ordered In$_{0.625}$Al$_{0.375}$N (C2/m) (+0.5% biaxial strain in the (010) plane) was studied in DFT (r2SCAN), where its electron effective mass equals 0.17 m0.
ordered GaTe$_{0.5}$Se$_{0.5}$ (P6$_3$mc) was studied in PBE+D3(BJ), where its electron effective mass equals 0.08 m0.
Within DFT-PBE, PbSrTi$_2$O$_6$ (P4mm) (remark: doubtful) is found to have an electron effective mass of 0.66 m0.
Within DFT-PBEsol, PbGeC2 (P-4m2) is found to have an electron effective mass of 0.07 m0.